Computed values

r²SCAN run on Hf5Rh2In4(110) (space group No. 55) finished: surface energy γ = 1.7 J m⁻²